{"formula": "orthorhombic Cu₂Se₃", "sg": "Immm", "xc": "r²SCAN", "calculated band gap [eV]": 0.0}
{"formula": "tetragonal K₂CuAuC₄", "sg": "P4/mmm", "xc": "r²SCAN", "calculated band gap [eV]": 1.9}
{"formula": "rhombohedral Hg₄SSe₂Te", "sg": "R3m", "case": "ε_biax = -0.75% in the (101̄0) plane", "xc": "N12", "calculated band gap [eV]": 0.0}
{"formula": "Sr2ZrSnO6", "sg": "P4/mmm", "xc": "evGW0@r2SCAN", "calculated band gap [eV]": 5.0}
{"formula": "orthorhombic YCu₂BiO₂Se₂", "sg": "Cmm2", "case": "P4mm ordered phase", "xc": "M11", "calculated band gap [eV]": 6.4}
{"formula": "monoclinic NbVMo₄", "sg": "P2₁/m", "xc": "HSE06", "calculated band gap [eV]": 0.0}
{"formula": "monoclinic ScGaCl₆", "sg": "C2", "xc": "HSE06+D3", "calculated band gap [eV]": 4.8}
{"formula": "post-perovskite ZnGeO₃", "xc": "N12-SX", "remark": "doubtful", "calculated band gap [eV]": 3.8}
{"formula": "orthorhombic InAl₄P₄Sb", "sg": "Imm2", "case": "with the lattice vectors of InAl₄P₄As", "xc": "HSE06", "calculated band gap [eV]": 0.6}
{"formula": "tetragonal InBi", "sg": "P4₂/mnm", "xc": "B1WC", "remark": "doubtful: the run may have ended in a false, metastable or unconverged electronic or spin state", "calculated band gap [eV]": 0.3}
{"formula": "monoclinic BaAs₂O₆", "sg": "C2/c", "case": "uniaxial [001] strain of +1.5%, laterally clamped", "xc": "HSE06", "calculated band gap [eV]": 4.9}
{"formula": "monoclinic Ag₂SiSe₃", "sg": "Cc", "xc": "TASK", "calculated band gap [eV]": 1.6}
{"formula": "monoclinic Nb₂TaW₆", "sg": "C2/m", "xc": "HSE06", "calculated band gap [eV]": 0.0}
{"formula": "trigonal W₂SnS₆", "sg": "P3m1", "case": "ε_biax = -3% in the (0001) plane", "xc": "HSE06+D3(BJ)", "calculated band gap [eV]": 0.5}
{"formula": "LiLuPtGe", "sg": "F-43m", "xc": "HSEsol", "calculated band gap [eV]": 1.0}
{"formula": "cubic KYbBr₃", "sg": "Pm3̄m", "case": "ε_biax = +0.75% in the (111) plane", "xc": "HSE06", "remark": "4f levels left out", "calculated band gap [eV]": 5.1}
{"formula": "cubic Sr₂RuAlO₆", "sg": "Fm3̄m", "case": "ε_biax = +1% in the (001) plane", "xc": "PBEsol+DMFT", "remark": "not the ground state", "calculated band gap [eV]": 1.0}
{"formula": "CuZr", "sg": "Cm", "case": "-1.5% uniaxial strain along [001]", "xc": "GGA-PBEsol", "calculated band gap [eV]": 0.0}
{"formula": "rhombohedral Al₆GaP₄As₃", "sg": "R3m", "case": "ε_biax = -0.8% in the (0001) plane", "xc": "GGA-PBEsol", "calculated band gap [eV]": 0.9}
{"formula": "tetragonal Ti₂NbGe₂", "sg": "P4/mbm", "xc": "r²SCAN", "calculated band gap [eV]": 0.0}
{"formula": "Ba4TiRuO8", "sg": "Cmmm", "xc": "HSE06", "calculated band gap [eV]": 1.7}
{"formula": "tetragonal LaPtSn₂Si", "sg": "I4mm", "case": "with the lattice vectors of LaPtGe₂Si", "xc": "r²SCAN", "calculated band gap [eV]": 0.0}
{"formula": "orthorhombic Cu₆GaSb", "sg": "Pmm2", "case": "pressurized to 5 GPa", "xc": "LDA", "calculated band gap [eV]": 0.0}
{"formula": "trigonal Zn₆N", "sg": "P3̄1m", "case": "with the lattice vectors of Cr₆N", "xc": "HSE06", "calculated band gap [eV]": 0.0}